We ran rev-vdW-DF2 on a bilayer of GaSe-type GaInS2 (S-Ga-In-S from the bottom) on HfSe2 in AbC BccB stacking (sites lettered from the bottom, anions in capitals, strained to a common lattice) (remark: not checked against measurements; sensitive to the choice of valence shells) and found that its energy relative to AbC AbbA stacking is 21.06 meV per unit cell and its interlayer distance between facing atomic planes is 3.160 angstrom.

When an ordered monolayer of the carboxylic acid C12H24O3 (R-COOH → RCOO* + H*, R = 11-hydroxyundecyl, H* on a surface anion) on bare rutile SnO2(110) (3.11 molecules per nm², 2 per cell) is calculated with BEEF-vdW on rev-vdW-DF2 geometries (remark: not checked against measurements; sensitive to the slab's thickness), the monolayer formation energy per molecule from the uncoated substrate and the vapor (negative values favorable) is -2.72 eV.

We ran HSE06 hybrid DFT on a Rh substitutional on Nb in ferroelectric lithium metaniobate (remark: less sure for a partly filled d or f shell; the host's gap is unsure) and found that its (0/+1) CTL above the VBM is 1.65 eV, its (0/+1) CTL below the CBM is 3.48 eV, its (-1/0) CTL above the VBM is 1.99 eV, its (-1/0) CTL below the CBM is 3.14 eV, its (-2/-1) CTL above the VBM is 2.34 eV and its (-2/-1) CTL below the CBM is 2.79 eV.

When gaseous CHClI (name: chloroiodomethyl radical) is calculated with binary-encounter-Bethe (BEB) theory on G0W0 levels//ωB97X-D3(BJ) (remark: not checked against measurements), the electron energy at the peak of the ionisation cross section is 62 eV.

We ran r2SCAN meta-GGA on an O atom (bonded to 1 In and 3 Zn; 3.33 Å from the defect) at an O vacancy (charge +2; the missing O was bonded to 2 In and 2 Zn; nearest metals Zn at 2.2 Å, In at 2.5 Å, Zn at 2.6 Å, In at 2.6 Å and Zn at 3.3 Å) in amorphous InZnO_x (In/Zn = 1/2) (remark: not checked against measurements; a learned potential made the glass; without the cell's charged background, about 0.2 eV higher per unit of positive charge; with the core hole its sign may differ) and found that its O 1s binding energy shift without final-state effects, relative to the O average in the defect-free film is 0.55 eV and its ΔEB(O 1s, initial state) with respect to the same site in the defect-free cell is 0.35 eV.

When interstitial Ta in HfSiO4 in I41/amd is calculated with HSE06 hybrid DFT (remark: a lower state may be missing; spin-orbit coupling matters here, and is left out; less sure for a partly filled d or f shell; the host's gap may be too narrow; this method missed its lab check), the (+3/+4) CTL above the VBM is 2.85 eV, the (+3/+4) CTL below the CBM is 4.39 eV, the (+2/+3) CTL above the VBM is 3.82 eV, the (+2/+3) CTL below the CBM is 3.43 eV, the (+1/+2) CTL above the VBM is 4.76 eV and the (+1/+2) CTL below the CBM is 2.48 eV.

When a complex of As at a substitutional site and S at a substitutional site in Ge (germanium) (in its lowest form at each charge) is calculated with r2SCAN meta-GGA, the lowest principal value of the force dipole tensor at defect charge q = +1, Fermi level at the top of the valence band (positive when it dilates the crystal) is -2.4 eV, the median eigenvalue of Pij for q = +1 and EF = Ev (positive = lattice expansion) is -2.4 eV and the maximum eigenvalue of the elastic dipole tensor Pij for q = +1 and EF = E_VBM (positive = expansive) is 11.7 eV.

We ran ωB97M-V/SMD//B3LYP-D4 on the first transition state in the aqueous oxidation of the Ga-P bond of Ga(OH)2(H2O)-PH2 (a cluster model of GaP) by H2O2 (no further explicit waters, etchant at 1 mol/L, multistep oxidation; at this point: Ga-O forms, Ga-O breaks and H transfer) and found that its WBI of the Ga–P bond to the leaving group is 0.97, its intrinsic atomic orbital partial charge on the central gallium atom is 1.09 e, its partial charge on the leaving phosphorus from intrinsic atomic orbital analysis is -0.19 e and its Ga-O Wiberg bond order (forming bond) is 0.27.

When an ordered monolayer of the thiol C11H22S (R-SH → RS* + ½ H2, R = undec-10-enyl) on clean Ir(111) single-crystal surface is calculated with BEEF-vdW on rev-vdW-DF2 geometries (remark: this kind of calculation missed its lab check), the coverage Γ of lowest E per molecule (tested at 3.93, 4.49 and 5.24) is 3.93 molecules/nm².

When AlCp adsorbed on Al-terminated Ni2Al3(10-11) is calculated with r2SCAN+rVV10//rev-vdW-DF2 (remark: the same calculation in rev-vdW-DF2 missed its lab check on binding energies), the G_ads (harmonic), 10 Pa, 200 °C is -0.75 eV, the G_ads (harmonic), 10 Pa, 300 °C is -0.51 eV and the G_ads (harmonic), 10 Pa, 400 °C is -0.28 eV.

We ran ωB97M-V//r2SCAN+rVV10 on the reaction O-H* + O-ZnEt* → (O)2Zn* + C2H6 (later ligand exchange; following O-H* + ZnEt2 → O-ZnEt* + C2H6; the grafted Zn is bonded to one O and two OH of the surface) on (010)-oriented β-Ga2O3 with a hydroxylated surface, 5.8 terminal and 5.8 bridge-bonded OH per nm² (1.37 nm² cell) (remark: r2SCAN+rVV10 missed its lab check on barriers; a higher saddle may lie on the way) and found that its Ea is 1.43 eV and its Ea,rev (from adsorbed products) is 1.79 eV.

When a Ru substitutional on Bi in tellurobismuthite (dibismuth tritelluride) is calculated with DD-RSH-CAM (remark: this method missed its lab check on levels), the ZPL position for electron capture by a center of charge 0 is 0.45 eV, the relaxation energy E_rel (electron capture, initial charge 0) is 0.09 eV, the luminescence band maximum for radiative capture of an electron by the defect with charge 0 is 0.36 eV and the emission linewidth at 300 K for electron capture by the 0 charge state is 0.16 eV.

When initially clean Ru(10-10) after adsorption of 4.4 S atoms per nm² (0.92 nm² cell) is calculated with rev-vdW-DF2//r2SCAN+rVV10 (remark: r2SCAN+rVV10 missed its lab check on level shifts; r2SCAN+rVV10's magnetism here may be an artefact), the Φ is 4.99 eV and the ΔWF vs. unmodified surface is -0.02 eV.

We ran r2SCAN+rVV10 on the reaction S-S + NH3 → S-NH2 + H-S of one molecule with one S-S bond in non-crystalline GeS2 (at one 2.02 Å bond picked as typical, with the attacked S bonded to 1 S and 1 Ge, and the leaving S to 1 S and 1 Ge at an angle of 105° to the bond, at the transition state) (remark: a learned potential made the glass; the highest of 2 saddles) and found that its Bader charge on the attacked S atom is 0.30 e, its q_Bader(leaving S) is -0.21 e, its Bader charge on the N atom of the molecule is -1.13 e and its atoms-in-molecules (AIM) net charge of the transferred hydrogen is 0.31 e.

When a C atom (bonded to 3 H and C) of intact adsorbed EtOH on bare (10-10) facet of hexagonal wurtzite ZnO (coverage 0.75 per nm²) is calculated with r2SCAN ΔSCF on r2SCAN+rVV10 geometries (remark: not checked against measurements), the ΔBE(C 1s) relative to the C bonded to 3 H and C in gaseous C2H5OH is -0.49 eV, the initial-state part of the C 1s shift (relative to C bonded to 3 H and C in gaseous EtOH) is 1.03 eV and the final-state (screening) part of the C 1s shift (relative to C bonded to 3 H and C in gaseous EtOH) is -1.52 eV.

When atomic Nb adsorbed on Si-terminated NbSi2(10-12) precovered with 9.8 Si per nm² (1.53 nm² cell) is calculated with RPBE//rev-vdW-DF2 (remark: the same calculation in rev-vdW-DF2 missed its lab check on clean surfaces; the surface itself rearranges), the formation energy with solid elemental Nb as reference is -1.02 eV and the ΔE_ads relative to the clean surface (positive = weaker adsorption) is -1.18 eV.

We ran ωB97M-V/SMD//B3LYP-D4 on the aqueous cleavage of the Si-N bond of SiF3-N(CH3)SiH3 (a cluster model of SiCN) by F⁻ (3 further explicit waters, etchant at 1 mol/L, associative path) (remark: this method missed its lab check; the change with temperature is unreliable; ωB97M-V's Si-N barriers are far below those from measured etch rates) and found that its effective activation Gibbs energy at 80 °C (maximum rise above the lowest preceding minimum, reactants included) is 44.7 kJ mol⁻¹ and its log10 of the reaction rate per bond in 1/s from the Eyring equation at 80 °C with 1 M etchant is 6.3.

We ran ωB97M-V//ωB97X-D3(BJ) on the gas-phase ion-pair formation e⁻ + Fe(OAc)3 → Fe(OAc)2⁺ + OAc⁻ + e⁻ (remark: not checked against measurements) and found that its 0 K thermochemical limit for the reaction is 7.90 eV.

When H2 adsorbed on (112)-oriented, Si-terminated tetragonal WSi2 after predeposition of 14.5 Si atoms per nm² (1.24 nm² cell) is calculated with rev-vdW-DF2 (remark: the surface itself rearranges; the layer rearranges into a lower form than its reference; an adsorbed state may be short-lived; the search may have missed a lower arrangement of the layer), the H–H bond length in the adsorbate is 0.75 angstrom.

When an In atom (neighbours O at 2.08, 2.12, 2.14 and 2.20 Å; nearest metal Ga at 3.01 Å; 5.13 Å from the defect) with the most spin in its sphere at an O vacancy holding one H (charge 0; as H on metal; the missing O was bonded to 2 Ga and 2 Zn; nearest metals Zn at 1.7 Å, Zn at 2.0 Å, Ga at 2.2 Å, Ga at 2.4 Å and Zn at 3.4 Å) in amorphous InGaZnO4 (a-InGaZnO4) is calculated with r2SCAN meta-GGA (remark: not checked against measurements; a learned potential made the glass; this method's Ga and In couplings were 30 to 70% too small in two measured radicals; the isotropic part lacks core polarization; this form is never the stable one in HSE06), the A_iso(¹¹⁵In) is 1331 MHz, the ¹¹⁵In hyperfine coupling tensor principal component (smallest in magnitude) is 1253 MHz, the second-strongest principal hyperfine coupling to the indium-115 nucleus is 1259 MHz and the principal value of A(¹¹⁵In) with the largest magnitude is 1482 MHz.

When a Zn atom (bonded to 4 O; 2.74 Å from the defect) at interstitial H (charge -1; as H on metal; nearest metals In at 1.8 Å, Ga at 2.2 Å, Zn at 2.6 Å, Zn at 2.7 Å and Ga at 2.9 Å) in amorphous multicomponent oxide with In, Ga and Zn cations in a mole ratio of 5:1:6 is calculated with r2SCAN meta-GGA (remark: such values missed their lab check; a learned potential made the glass; usually not the lowest form at this charge), the ⁶⁷Zn quadrupole coupling constant (C_Q) is -24.9 MHz and the quadrupolar asymmetry is 0.39.

When the band of the Si-N stretch of NH2 bonded to Si (3 modes per cell) at the reacting site before the step N-H* + Hf(NMe2)4 → N-Hf(NMe2)3* + HNMe2 on amorphous Si3N4 slab bearing 4.3 NH2 and 4.3 NH per square nanometer of surface (1.2 nm² cell) is calculated with rev-vdW-DF2 (remark: such values missed their lab check in r2SCAN+rVV10; one small patch, and a learned potential made the glass), the mean harmonic wavenumber weighted by IR intensity is 802 1/cm.

We ran a collision-limit estimate on ωB97M-V//PBE0-D3(BJ) on the gas-phase reaction W(CO)5(CNMe) → W(CO)4(CNMe) + CO (CNMe: methyl isocyanide) (remark: not checked against measurements) and found that its upper-bound log10 k(p→∞) at 200 °C, with k in s⁻¹ is -1.4, its upper-bound log10 k(p→∞) at 300 °C, with k in s⁻¹ is 2.1 and its upper-bound log10 k(p→∞) at 400 °C, with k in s⁻¹ is 4.5.

When Sc on Hf's site next to W on Hf's site in monoclinic HfO2 in P21/c (charge +2, spin 1/2, about C1 symmetry, nucleus: Sc with 7 O at 2.09 to 2.30 Å, part of the defect, 2.18 Å from the atom with the most spin) is calculated with DD-PBE0 on HSE06 geometries (remark: transition-metal guests' couplings missed their lab check), the Fermi contact hyperfine coupling of ⁴⁵Sc is -10.8 MHz and the axial anisotropic part b of the scandium-45 hyperfine tensor (A∥ = a + 2b) is 0.44 MHz.

We ran optB88-vdW//rev-vdW-DF2 on the elementary step MoI4(ads) + SiI3(ads) → MoI3(ads) + SiI4(ads) on Si-terminated hexagonal MoSi2(10-11) (remark: the same calculation in rev-vdW-DF2 missed its lab check; the surface itself rearranges; an adsorbate has partly split) and found that its activation barrier with respect to the separately adsorbed reactants is 1.58 eV.

We ran RPBE//rev-vdW-DF2 on the reaction Rh(EtCp)(cod)* → Rh(cyclo[CCH2CH2CHCHCH2CH2CH])(EtCp)* + H* on Rh(211) precovered with 7.9 O per nm² (1.78 nm² cell, cod: 1,5-cyclooctadiene) (remark: the layer rearranges into a higher form than its reference, and a lower one may exist; the reactant is unbound in this method, so this means little) and found that its activation energy from the adsorbed reactant is 2.20 eV.

When Se-substituted 2H-MoS2 (P63/mmc, 6.25% of the S sublattice, 2.3×10²¹ dopants/cm³) (bulk layered crystal, periodic array of neutral dopants, at the undoped r2SCAN+rVV10 lattice, no spin-orbit coupling) is calculated with LAK on r2SCAN+rVV10 geometries (remark: the same calculation in HSE06 missed its lab check), the calculated bandgap shift upon doping, measured between the host-like band edges is -0.022 eV.

We ran r2SCAN meta-GGA on cubic MgAl2O4 (magnesium aluminium oxide) in Fd-3m, cubic (spinel structure, in tension along [100], other stresses relaxed) and found that its elastic strain energy per atom under a tensile strain of 1% is 0.5 meV/atom, its elastic strain energy per atom under a tensile strain of 2.5% is 3.2 meV/atom, its elastic strain energy per atom under a tensile strain of 5% is 12.9 meV/atom, its elastic strain energy per atom under a tensile strain of 7.5% is 28.8 meV/atom, its elastic strain energy per atom under a tensile strain of 10% is 50.5 meV/atom and its elastic strain energy per atom under a tensile strain of 12.5% is 76.9 meV/atom.

We ran binary-encounter-Bethe (BEB) theory on G0W0 levels//ωB97X-D3(BJ) on gaseous Ga(O)Me (name: methyloxogallium) (remark: not checked against measurements) and found that its electron energy at the peak of the ionisation cross section is 81 eV.

When Si on B's site next to interstitial H in BN in F-43m (charge 0, C3v symmetry, atom: the defect's Si, with 1 H and 4 N as neighbours) is calculated with r2SCAN meta-GGA, the highest single-atom vibrational wavenumber with all other atoms frozen is 691 1/cm, the Einstein wavenumber along the intermediate principal axis (all other atoms fixed) is 678 1/cm and the Einstein-oscillator wavenumber ν̃_E for one atom vibrating along its axis of smallest force constant in an otherwise rigid lattice is 677 1/cm.

We ran r2SCAN+rVV10 on the etch step NF3(g) → F (on 1 C) + NF2 (near the surface, with no covalent bond to it) (NF3 breaking its N-F bond) on clean, unpassivated diamond(100) (2 × 1) with non-buckled dimers (1.01 nm² cell) (remark: not checked against measurements; a structure isn't fully relaxed; r2SCAN+rVV10's magnetism here may be an artefact) and found that its reverse barrier is 2.25 eV.

When a Co substitutional on Si in 4H-carborundum (4H polytype, charge +1, on the Si site with 4 C at 1.89 to 1.90 Å, atom: Si with 4 C at 1.87 to 1.91 Å, 3.1 Å from the defect) is calculated with r2SCAN meta-GGA, the net Bader charge on Si in the ground state is 2.71 e and the Δq_Bader(Si) relative to the pristine bulk is -0.02 e.